gaseous TiCp(NH2)3, name: triamido(cyclopentadienyl)titanium
functional: ωB97M-V//ωB97X-D3(BJ)
remark: not checked against measurements
vertical ionization energy: 8.38 eV
adiabatic ionization energy (the cation is rearranged): 7.62 eV
adiabatic electron affinity: 0.45 eV
anion vertical detachment energy: 0.98 eV

tetragonal-phase Hf₀.₅Zr₀.₅O₂ with space group P42/nmc, lattice-matched to the polar phase's (011) plane under +1% biaxial strain, own minimum-energy orientation, cation disorder from a single Hf₁₆Zr₁₆O₆₄ SQS
functional: r2SCAN+rVV10
remark: not checked against measurements
shortest edge of the pseudocubic cell: 5.060 Å
middle edge of the pseudocubic cell: 5.060 Å
longest edge of the pseudocubic cell: 5.303 Å

missing O atom near the interface of amorphous SiO₂ with amorphous InGaZnO₄, atomistic model 2, layer: amorphous SiO₂, distance from interface 2: 0.5 Å, bonded atoms: 1 Si + 2 Zn
functional: HISS
remark: one site in one model; includes a wider rearrangement of the stack; not converged with the cell's size; the same calculation in HSE06 missed its lab check
transition level above valence band of amorphous InGaZnO4 (+2/0): 3.26 eV

amorphous Al₂O₃ surface with an OH density of 7.2 nm⁻², MoO2Cl2 adsorbed on a full inhibitor layer of butanoic acid (bound by nPrCOOH + OH* → C4H7O2* + H2O; 4.5 per nm²), 1.11 nm² surface unit cell
functional: HSE06-D3(BJ)//r2SCAN+rVV10
remark: not checked against measurements; one patch of a glass that a learned potential made; the slab has a lower form
molecular adsorption energy (negative if bound): -0.54 eV

InGaZnO₄ in the amorphous state, O atom (of a hydroxyl; neighbours Ga at 1.96 Å (which has 5 O), Zn at 2.15 Å (5 O), In at 2.63 Å (4 O); H at 0.965 Å; 0.97 Å from the defect) at interstitial H (charge -1; as a hydroxyl; nearest metals Ga at 2.5 Å, Zn at 2.7 Å, In at 3.0 Å, In at 3.2 Å and Zn at 3.6 Å)
functional: r2SCAN meta-GGA
remark: such values missed their lab check; a learned potential made the glass; metals trap two of the electrons, and in HSE06 such forms are almost never as stable as charge +1; includes a lasting rearrangement of the glass
quadrupole coupling C_Q of ¹⁷O: -7.53 MHz
field-gradient asymmetry η: 0.61

rutile tin dioxide in #136, Co hopping between interstitial positions, path: the lowest for long-range travel along one line, charge +2
functional: r2SCAN meta-GGA
remark: not checked against measurements
migration barrier: 0.22 eV
migration volume (positive if pressure raises the barrier): 1.6 Å³

amorphous In-Ga-Zn-O (In:Ga:Zn = 3:1:1), Zn atom (bonded to 4 O and 1 H; to 4 O without the defect; 1.88 Å from the defect) at an O vacancy holding one H (charge +1; as H on metal; the missing O was bonded to 2 In and 1 Zn; nearest metals In at 1.8 Å, Zn at 1.9 Å, In at 2.1 Å, In at 3.3 Å and Zn at 3.4 Å)
functional: LAK on r2SCAN geometries
remark: such values missed their lab check; a learned potential made the glass; includes a lasting rearrangement of the glass
quadrupole coupling C_Q of ⁶⁷Zn: 27.9 MHz

polar orthorhombic (Pca21) Hf0.5Zr0.5O2 with Gd on 6.25% of the cation sites and F on 3.12% of the anion sites, stress-free, one quasi-random Hf15Zr15Gd2O62F2 cell, uniform polarization reversal with oxygen crossing the cation planes, through Pbcm
functional: r2SCAN+rVV10
remark: this method missed its lab check; real films switch at far lower fields
intrinsic coercive field from the path's steepest slope (forward): 15.0 MV/cm
intrinsic coercive field from the path's steepest slope (backward): 14.9 MV/cm